Computed values

Q: What does ωB97M-V/C-PCM//B3LYP-D4 give for the aqueous cleavage of the Si-O bond of Si-OH at a corner of the cage Si4O6, whose other corners bear H (a cluster model of SiO2) by OH⁻ (3 further explicit waters, etchant at 1 mol/L, associative path) (remark: this method missed its lab check)?
A: The ΔG_PC relative to isolated reactants (T = 25 °C) is -37.6 kJ/mol.

Task: estimate the r²SCAN+rVV10//rev-vdW-DF2 result for the reaction Mo(CH2CHCH2)Cp(CO)2* → Mo(CH2CHCH2)(CO)2* + (Cp)* on Mo(321) precovered with 1.8 (Cp) per nm² (1.67 nm² cell) (remark: the same calculation in rev-vdW-DF2 missed its lab check on clean surfaces' barriers; the barrier may be far too high, as the path may not begin at the reactant's lowest pose; a lower path, on which other bonds change too, may exist; the clean surface was searched harder than the layer; only an estimate, as no saddle converged).
Answer: change in apparent activation energy relative to the clean surface, both measured from the gas phase 5.11 eV

Task: estimate the r²SCAN on PBEsol geometries result for randomly placed Si atoms on Al sites in CuAl2 (I4/mcm) (2.9 per 100 lattice sites, or 4% of the Al sites).
Answer: approx. Cu share of PDOS(E_F) 54 %, approx. Al share of PDOS(E_F) 43 % and approx. Si share of PDOS(E_F) 3 %

Task: estimate the RPBE//rev-vdW-DF2 result for the reaction Ru(cymene)(chd)* → Ru(cymene)* + chd* on Ru(10-11) (chd: 1,3-cyclohexadiene, cymene: p-cymene) (remark: the path may rise further; only an estimate, as no saddle converged).
Answer: apparent activation barrier, referenced to the gas-phase reactant 1.89 eV

Q: What does HSE06 ΔSCF on r²SCAN geometries give for an O atom (neighbours Ga at 1.83 Å (which has 4 O), Ga at 1.87 Å (4 O), In at 2.00 Å (5 O)) in amorphous mixed oxide of indium, gallium and zinc in the atomic proportions 2:3:1 (defect-free, quenched sample 4) (remark: not checked against measurements; a learned potential made the glass)?
A: The ΔE_B(O 1s) with respect to the pristine-film O average is 0.53 eV.

Q: What does DFT-r2SCAN give for the H-Ti pair (H_i–Ti_Mo) in molybdenite (MoS2) (P63/mmc) (2H polytype, at the measured lattice, charge -1, Cs symmetry, local vibrational mode: the 2nd highest of 3, a bend or wag of H across its bond to S) (remark: the structure may be metastable in r2SCAN)?
A: The mode kinetic energy fraction on the defect H is 0.78, the fractional contribution to the kinetic energy of the mode from one sulfur atom located 1.35 Å from the defect hydrogen is 0.18, the fractional contribution to the mode kinetic energy from a Ti atom in the neighbourhood of the defect is 0.03 and the tilt of the defect H atom's oscillation direction away from the c-axis is 76 °.

Task: estimate the DFT-r2SCAN result for an O atom (bonded to 4 Zn; 3.06 Å from the defect) at an O vacancy holding one H (charge +1; as H on metal; the missing O was bonded to 1 Ga and 3 Zn; nearest metals Zn at 1.8 Å, Zn at 2.0 Å, Zn at 2.3 Å, Ga at 2.9 Å and Zn at 3.4 Å) in amorphous mixed oxide of indium, gallium and zinc in the atomic proportions 2:1:3 (remark: such values missed their lab check; a learned potential made the glass).
Answer: ¹⁷O quadrupolar coupling constant C_Q -2.79 MHz and quadrupolar asymmetry parameter η_Q 0.88

Q: What does r²SCAN+rVV10 give for the etch step (*Ge)2(*GeCl)SiCl + Cl2(g) → (*Ge)2SiCl2 + *GeCl2 (Cl2 breaking the Si-Ge dimer bond) on Si0.5Ge0.5(100)-(2×1), with one Cl on each dimer atom (at the Si that starts bonded to Cl at 2.04, Ge at 2.38, Ge at 2.39 and Ge at 2.46 Å, whose 2.46 Å bond breaks, 1.22 nm² cell) (remark: one random arrangement of the alloy)?
A: The change in outward dipole moment per cell after the reaction step and removal of any gaseous product, relative to the surface before the step is 0.01 e Å.

Task: estimate the HSE06 on r²SCAN geometries result for an O atom (bonded to 1 In, 1 Ga and 2 Zn; 2.84 Å from the defect) at interstitial H (charge -1; as H on metal; nearest metals Zn at 1.7 Å, Ga at 1.9 Å, Zn at 2.4 Å, Ga at 2.5 Å and In at 3.4 Å) in amorphous In-Ga-Zn oxide (In:Ga:Zn = 1:2:1) (remark: such values missed their lab check; a learned potential made the glass; usually not the lowest form at this charge).
Answer: ¹⁷O quadrupolar coupling constant C_Q 3.73 MHz

Task: estimate the DFT-r2SCAN result for vacancy-mediated Sc diffusion in IrO2 (P42/mnm) (on Ir's site, paired with a vacancy of Ir).
Answer: Bader charge on Sc at the saddle point 2.12 e, μ(Sc) at the transition state 0 Bohr magnetons, relaxation volume at the saddle point 7.7 Å³ and d_min(Sc-O) at the TS 1.99 Å

Q: What does r²SCAN+rVV10 with HSE06 band edges give for As at an interstitial site (As_i) in rock-salt PbSe (in the growth that favours it most, with chemical potentials relative to the elements of 0 eV for As) (remark: a lower state may be missing; not checked against measurements)?
A: The E_f(q = +3, E_F = E_VBM) is 1.97 eV, the E_f(q = +2, E_F = E_VBM) is 2.18 eV, the E_f(q = +1, E_F = E_VBM) is 2.25 eV, the E_f(q = 0, E_F = E_VBM) is 2.71 eV, the E_f(q = -1, E_F = E_VBM) is 3.06 eV and the defect formation energy E^f for a mid-gap Fermi level is 2.61 eV.

Task: estimate the r²SCAN-D4/SMD//B3LYP-D4 result for the H3PO4-mediated splitting of the Zr–O bond in the Zr(OSiH3)2(OH)-OSiH3 cluster model of zirconium silicate in aqueous media (3 further explicit waters, etchant at 1 mol/L, a path on which the metal first binds the new group) (remark: this method missed its lab check; the change with temperature is unreliable; the metal has fewer neighbors than in many solids, so may react far more easily than its film; the metal may hold too few waters; ωB97M-V's barriers on metals are below measured ones; forms with a further bridge, which can be much lower, were left out).
Answer: log10 of the per-bond transition state theory rate in s⁻¹ at 80 °C in 1 M etchant 4.7 and log10 of the per-bond transition state theory rate in s⁻¹ at 160 °C in 1 M etchant 6.3

Task: estimate the r²SCAN+rVV10 result for the reaction Ti(NMe2)4 → Ti(NMe2)3* + NMe2* (dissociative adsorption) on clean buckled-dimer Ge(100)-p(2×2) (1.28 nm² cell) (remark: not checked against measurements).
Answer: ΔE_rxn from the separated reactants to the product -1.94 eV and reaction energy ΔE, separated reactants → product, at the most favorable site found -2.48 eV

Q: What does r²SCAN+rVV10 give for the etch step (*C)2(*CH)CH + HCl(g) → (*C)(*CH)CHCl + *CH (HCl breaking the C-C back bond) on diamond(100)-(2×1), with one H on each dimer atom (1.01 nm² cell) (remark: this method missed its lab check on barriers)?
A: The energy barrier from the adsorbed reactants to the transition state is 3.89 eV, the ΔE‡ measured from the separated reactants is 3.75 eV, the activation energy of the reverse reaction is 0.37 eV and the overall forward barrier (maximum energy rise between any two states in reaction order) is 3.89 eV.

Q: What does DFT-r2SCAN give for InAlP2 in space group P-4m2 doped to 1.4×10²¹ cm⁻³ with C on the P sublattice (6.25% of sites) (ordered alloy, periodic array of neutral dopants, at the undoped r2SCAN lattice) (remark: the same calculation in HSE06 missed its lab check)?
A: The SOC-induced change in optical effective mass (undoped host, rigid bands, same hole concentration) is 4 %.

Q: What does r²SCAN + T-matrix and Boltzmann transport give for a Si-on-Zn substitution (Si_Zn) in ZnTe (neutral, Si relaxed off the site, like an interstitial beside a vacancy, 1e20 defects/cm³) (remark: this method missed its lab check)?
A: The average defect scattering rate of 0.5 THz phonons from the force-constant difference alone is 0.19 ns⁻¹, the average defect scattering rate of 1 THz phonons from the force-constant difference alone is 6.7 ns⁻¹, the average defect scattering rate of 1.5 THz phonons from the force-constant difference alone is 55 ns⁻¹ and the average defect scattering rate of 2 THz phonons from the force-constant difference alone is 58 ns⁻¹.